Calculations on a pair of neutral H and Ge atoms in vacuum (most stable electronic state found within the spin-unrestricted approach) with scalar-relativistic Hartree-Fock (remark: unlike r2SCAN's) yield an excess of α over β electrons at an interatomic distance of 0.7 Å of 3.
Calculations on solid Ga2(dmap)2(Me)4 (disordered molecular solid treated as ordered, P21/c symmetry, primitive cell of 4 formula units, packing assumed from the corresponding indium compound) with rev-vdW-DF2 yield a d_avg(Ga–O) of 2.034 Å, a d_avg(Ga–C) of 1.984 Å, a d_avg(Ga–N) of 2.532 Å, a shortest intermolecular d(H···H) of 2.13 Å, a closest approach of carbon and hydrogen atoms in different molecules of 2.73 Å and a shortest intermolecular d(C···C) of 3.73 Å.
Calculations on the complex formed by a Si vacancy and substitutional N on the C site in 4H-SiC (4H polytype, charge -1, spin 1, on the hexagonal site of C and the quasi-cubic site of Si, about Cs symmetry, nucleus: Si with 4 C at 1.82 to 1.92 Å, 3.67 Å from the atom with the most spin) with DD-PBE0 on HSE06 geometries yield a Voronoi atomic spin population ρ of 0.004 electrons.
With r2SCAN+rVV10, we obtain for rocksalt MgO ((001) epitaxial film at a biaxial misfit strain of -2%, I4/mmm phase, pseudocubic axes chosen so that a ≤ b) (remark: this method missed its lab check; r2SCAN+rVV10 missed a lab check of how strain shifts anatase's soft mode) an a-axis soft-mode frequency of 479 1/cm, an ω_soft (E ∥ b) of 479 1/cm, a soft-mode frequency (E ∥ c) of 362 1/cm, a relative contribution of the soft mode to the lattice dielectric constant along a of 1, a Δε_soft/ε_ion along b of 1 and a relative weight of the soft mode in the phonon part of the permittivity (E ∥ c) of 1.
Calculations on the gas-phase reaction SbMe2(SiMe3) → SbMe2 + SiMe3 with a collision-limit estimate on ωB97M(2)//PBE0-D3(BJ) (remark: not checked against measurements) yield a log10 of the upper limit to the high-pressure-limit rate constant (s⁻¹) at 200 °C of -9.8, a log10 of the upper limit to the high-pressure-limit rate constant (s⁻¹) at 300 °C of -4.9 and a log10 of the upper limit to the high-pressure-limit rate constant (s⁻¹) at 400 °C of -1.4.
Calculations on a surface Al atom (bonded to 3 N and F; 1.8 Å below the adsorbate-free surface's top heavy atom) beside reacted AlMe2Cl (split into C2H6Al (on Al and F) and Cl (on Al)) on AlN(0001) surface with three F atoms per four surface Al atoms (coverage 1.00 × 10¹⁴ cm⁻²) with HSE06 ΔSCF on r2SCAN+rVV10 geometries (remark: its lab check passed, but had no case like this; the slab has an unscreened polarization field; the slab's own field lowers the top's lines by roughly 0.55 eV against the substrate's; other products may be lower) yield a binding energy offset of the aluminum 2p3/2 photoemission peak from the substrate's own peak of 0.94 eV.
Calculations on the reaction hfac* → CHC(CF3)O* + CF3CO* on Rh(211) (hfac: hexafluoroacetylacetonate) with r2SCAN+rVV10//rev-vdW-DF2 (remark: the same calculation in rev-vdW-DF2 missed its lab check; the slab's lower magnetic state isn't used) yield an activation energy from the adsorbed reactant of 0.94 eV.
Calculations on a surface Ti atom (bonded to 5 N, and to P of the adsorbate; 0.1 Å below the adsorbate-free surface's top heavy atom) beside intact adsorbed PH3 on clean TiN(100) surface (coverage 0.86 × 10¹⁴ cm⁻²) with r2SCAN+rVV10 yield a length of the shortest titanium–nitrogen bond of 2.08 Å, a d_max(Ti–N) of 2.14 Å and a titanium–phosphorus bond distance to the adsorbate of 2.63 Å.
Calculations on the reaction [C2H3O2]* + WF6 → F* + [C2H3O2]WF5 at a full inhibitor layer of acetic acid (bound by AcOH + NH2* → C2H3O2* + NH3; 4.3 per nm²) on amorphous Si3N4, surface groups: 4.3 NH2/nm² + 4.3 NH/nm² (slab cell with a surface area of 1.16 nm²) with optB88-vdW//r2SCAN+rVV10 (remark: not checked against measurements; its edge-sharing tetrahedra may be unusually reactive; one patch of a glass that a learned potential made; the by-product is still bonded; the slab has a lower form) yield a ΔE (separated reactants → intermediate with by-product still attached) of 0.75 eV.
Calculations on electron ionization of gaseous AgI with loss of a neutral iodine atom to leave Ag⁺ + 2e⁻ with B2GP-PLYP-D3(BJ)//ωB97X-D3(BJ) (remark: not checked against measurements; includes a large, rough spin-orbit shift) yield a thermodynamic energy threshold E_thr at 0 K of 9.93 eV.
Calculations on a Ga atom (neighbours O at 1.83, 1.84 and 1.91 Å; H at 1.58 Å; nearest metal Ga at 3.04 Å; 1.58 Å from the defect) at an O vacancy holding one H (charge 0; as H on metal; the missing O was bonded to 3 Ga; nearest metals Ga at 2.2 Å, Ga at 2.4 Å, Ga at 2.6 Å, Ga at 3.1 Å and Ga at 3.3 Å) in amorphous Ga2O3 with HSE06 on r2SCAN geometries (remark: a learned potential made the glass; this form is never the stable one in HSE06) yield a s-channel spin population in the atom's projector augmented-wave sphere of 0.001 electrons, a p component of the local spin magnetization in the PAW sphere of 0.008 electrons and a d contribution to the atomic spin moment inside the PAW sphere of 0.000 electrons.
Calculations on rutile-structured TiO2 with Ti-site co-substitution of 1 Al and 1 Ta per 8-f.u. supercell (lowest in energy of the configurations sampled, (110) film fully strained on RuO2, Cm structure, undistorted rutile axes a ≤ b, monodomain at 0 K with strain held fixed) with r2SCAN+rVV10 with PBEsol's Born charges and ε∞ (remark: this method missed its lab check; for one orientation of the dopants; the cell is polar, so this may be a frozen ferroelectric's response; undoped rutile TiO2 comes out much too soft) yield an average static dielectric constant of 112, an out-of-plane ε(0) of 95.8, an ε_s along a of 93.2, a static permittivity in the b direction of 93.2 and a c-axis static dielectric constant of 149.
Calculations on the reaction [S]* + TaCl5 → Cl* + [S]TaCl4* at a full inhibitor layer of butanethiol (bound by BuSH → C4H9* + S* + ½ H2; 2.7 per nm²) on clean W(110) (slab cell with a surface area of 1.48 nm²) with r2SCAN+rVV10 (remark: not checked against measurements) yield a reaction energy to the adsorbed products, relative to the separated reactants of -0.40 eV.
With ωB97X-D3(BJ), we obtain for the insertion SiH(CH3)3(g) + SiH2(g) → CH3SiH2SiH(CH3)CH3(g) an activation entropy at 298 K and 1 bar relative to the separated reactants on the singlet surface of -157.7 J/(mol K) and a vibrational zero-point component of Δ‡H on the singlet PES referenced to the separated reactants of 12.1 kJ mol⁻¹.
With ωB97M-V//PBE0-D3(BJ), we obtain for the gas-phase reaction SnH2Br2 → SnH2Br + Br an enthalpy of bond dissociation at 298 K of 315.1 kJ mol⁻¹, a free energy change ΔG for the reaction at 298 K, 1 bar of 274 kJ mol⁻¹, a free energy change ΔG for the reaction at 500 K, 1 bar of 245 kJ mol⁻¹ and a free energy change ΔG for the reaction at 700 K, 1 bar of 217 kJ mol⁻¹.
With DFT-HSE06, we obtain for substitutional Ta on the Sn site in rutile SnO2 (q = +1) a d(Ta–O) for the 4 closest O atoms of 1.99 Å, a force constant k of the Ta–O stretch (4 nearest O atoms) of 7.4 eV/Å², a 5th to 6th shortest Ta–O interatomic distance of 2.00 Å and a bond-stretching force constant k between Ta and its 5th through 6th closest O atoms of 5.7 eV/Å².
With RPBE, we obtain for NbN (#225) (under [111] uniaxial tensile stress) (remark: in r2SCAN the structure is unstable, or nearly so, even before it's strained) a true stress at 15% elongation of 24.1 GPa, a true stress at 17.5% elongation of 30.5 GPa, a true stress at 20% elongation of 37.5 GPa, a true stress at 22.5% elongation of 44.8 GPa, a true stress at 25% elongation of 52.1 GPa and a true stress at 27.5% elongation of 58.8 GPa.
With r2SCAN+rVV10, we obtain for the reaction Y* + 3 F* + 2 CH4(g) → Y vacancy + YF(CH3)2(g) + 2 HF(g) at a top Y atom (originally bonded to 3 O and 3 F) on surface-fluorinated bixbyite Y2O3(111) (F coverage: 3.1 atoms/nm²) (A = 1.94 nm² per surface cell) (remark: this method missed its lab check on which materials etch) an overall reaction energy per removed atom of 14.24 eV.
With detailed balance with unit sticking on r2SCAN+rVV10//rev-vdW-DF2, we obtain for CH3NH2 adsorbed on C54-TiSi2(111) with Si termination (remark: the same calculation in rev-vdW-DF2 missed its lab check on binding energies) a log10 of the desorption rate constant in s⁻¹ at 200 °C of 8.0, a log10 of the desorption rate constant in s⁻¹ at 300 °C of 9.5 and a log10 of the desorption rate constant in s⁻¹ at 400 °C of 10.5.
Calculations on an O atom (bonded to 1 In, 1 Ga and 2 Zn; 2.78 Å from the defect) at an O vacancy (charge 0; the missing O was bonded to 1 In and 3 Zn; nearest metals In at 1.7 Å, Zn at 2.0 Å, Zn at 2.3 Å, Zn at 2.5 Å and Zn at 3.4 Å) in amorphous In-Ga-Zn-O (In:Ga:Zn = 3:1:2) with LAK on r2SCAN geometries (remark: such values missed their lab check; a learned potential made the glass; it may ionize in a larger cell) yield a ¹⁷O quadrupole coupling C_Q (eQV_zz/h) of 2.58 MHz.
Calculations on an O atom (neighbours Ga at 1.86 Å (which has 4 O), Ga at 1.88 Å (4 O), Zn at 1.95 Å (4 O); 2.39 Å from the defect) at an O vacancy (charge 0; the missing O was bonded to 2 In, 1 Ga and 1 Zn; nearest metals In at 1.8 Å, In at 1.9 Å, Ga at 2.2 Å, Zn at 2.5 Å and Ga at 3.6 Å) in amorphous In-Ga-Zn-O (In:Ga:Zn = 1:3:2) with DFT-r2SCAN (remark: not checked against measurements; a learned potential made the glass; with the core hole its sign may differ) yield an initial-state chemical shift of the O 1s binding energy from its mean in the defect-free film of 0.28 eV and an O 1s binding energy shift in the initial-state approximation, relative to the same atom without the defect of 0.55 eV.
Calculations on a Ga atom (bonded to 4 O at 1.82 to 1.85 Å) in amorphous In-Ga-Zn-O (In:Ga:Zn = 2:1:3) (undefected host, quenched structure no. 2) with HSE06 on r2SCAN geometries (remark: such values missed their lab check; a learned potential made the glass; the sign means little, as η is near 1) yield a C_Q(⁷¹Ga) of -7.9 MHz.
Calculations on the second intermediate in the aqueous cleavage of the Si-Si bond of Si(OH)3-SiH3 (a cluster model of silicon) by HF2⁻ with NH4⁺ (3 further explicit waters, etchant at 1 mol/L, its parts already together, associative path; at this point: with the bond broken and a new group on the center) with ωB97M-V/SMD//B3LYP-D4 yield a charge of the central Si in Knizia's intrinsic atomic orbital scheme of 1.99 e, an IAO charge on the leaving Si of -0.22 e and a WBI of the newly formed Si–F bond of 0.62.
Calculations on monoclinic (P21/c) ZrO2 with Gd on 3.12% of the cation sites, Sc on 3.12% of the cation sites and compensating vacancies on 1.56% of the O sites (stress-free, one quasi-random Zr30GdScO63 cell) with DFT-PBEsol (remark: not checked against measurements) yield a direction-averaged optical permittivity of 5.23.
With HSE06 on r2SCAN geometries, we obtain for an H atom (of a hydroxyl; nearest O at 0.992 and 1.80 Å; its O has In at 2.19 Å (which has 6 O), In at 2.29 Å (6 O), In at 2.33 Å (6 O)) at interstitial H (charge +1; as a hydroxyl; nearest metals In at 2.7 Å, In at 2.8 Å, In at 2.8 Å, In at 3.0 Å and In at 3.0 Å) in a-InGaO (In:Ga = 3:1) (remark: such values missed their lab check, which had only other elements; a learned potential made the glass; includes a lasting rearrangement of the glass) a ²H quadrupole coupling C_Q (eQV_zz/h) of 0.214 MHz and a quadrupolar asymmetry of 0.01.
Calculations on the reaction O-H* + Si2H6 → O-SiH3* + SiH4 (first ligand exchange) on silanol-terminated SiO2(101) in the α-cristobalite structure, α_OH = 4.9 OH/nm² (single silanols only) (lateral cell area of 1.63 nm²) with r2SCAN+rVV10 (remark: not checked against measurements) yield a reactant adsorption energy (negative if bound) of -0.34 eV, an energy of reaction between isolated reactants and isolated products of -1.01 eV, an E_rxn with the gaseous product still adsorbed, relative to the separated reactants of -1.24 eV and a ΔE_des of the gaseous product of 0.23 eV.
With r2SCAN on rescaled PBEsol geometries, we obtain for a self-supporting film (orientation (0001), thickness 1.39 nm) of Co (#194) (7 atomic layers thick, [1-100] transport direction, T = 300 K) (remark: not checked against measurements) a ballistic conductance per unit width of 19.5 G₀/nm, a ballistic Landauer conductance per cross-sectional area G/A of 1.08 ×10¹⁵ S/m², a bulk-normalized ballistic conductance per area of 1.05, a bulk-normalized conductivity (CRTA, same τ as bulk) of 1.10 and a G↑/(G↑ + G↓) in the ballistic limit (↑ = majority spin) of 49 %.
With DFT-r2SCAN, we obtain for decohesion at a (111) layer of interstitial fluorine atoms in Si (#227) (Γ_F = 1.95 nm⁻² (1 per 4 primitive 2D cells), cell charge q = 0, cleaved between atomic planes spaced by 2.36 Å) an energy per unit area to pull the two halves far apart without relaxation of 2.423 J/m2.
Calculations on a pair of neutral B and Rb atoms in vacuum (lowest-energy state found, with respect to the isolated atoms) with scalar-relativistic ωB97M-V (remark: not checked against measurements) yield a V(r = 1.5 Å) of 6.405 eV, a V(r = 1.6 Å) of 4.529 eV, a V(r = 1.8 Å) of 2.111 eV, a V(r = 2 Å) of 0.669 eV, a V(r = 2.2 Å) of -0.172 eV and a V(r = 2.4 Å) of -0.601 eV.
Calculations on rutile TiO2 with 1 Mg for Ti and 1 O vacancy in 8 formula units (lowest arrangement found, (110) film clamped to the lattice of IrO2, space group Cm, the ideal rutile cell's axes a ≤ b, single domain at 0 K and fixed strain) with r2SCAN+rVV10 with PBEsol's Born charges and ε∞ (remark: this method missed its lab check; functionals disagree on whether it's polar; for one orientation of the dopants; the cell is polar, so this may be a frozen ferroelectric's response; undoped rutile TiO2 comes out much too soft) yield a secant permittivity along the film normal between ±1 MV/cm of 75.6, an out-of-plane induced polarization at 1 MV/cm (stiffer sense) of 6.38 μC/cm² and a stored energy density at an out-of-plane field of 1 MV/cm in the stiffer direction of 3.14 J/cm³.
With PBE0-D3(BJ)//ωB97X-D3(BJ), we obtain for gaseous W(CO)(PH3)⁺ (sextet, cation of: carbonyl(phosphine)tungsten) (remark: the doublet is spin-contaminated, so the true gap may differ much) an electronic energy of the doublet state relative to the sextet state of 0.73 eV.
Calculations on monoclinic (P21/c) ZrO2 with La on 3.12% of the cation sites, Al on 3.12% of the cation sites and compensating vacancies on 1.56% of the O sites (stress-free, one quasi-random Zr30LaAlO63 cell) with r2SCAN+rVV10 yield an effective coordination of La atoms of 5.9, a mean bond length at La sites of 2.368 Å, an effective coordination of Zr atoms of 6.6, a mean bond length at Zr sites of 2.137 Å, an effective coordination of Al atoms of 5.5 and a mean bond length at Al sites of 1.963 Å.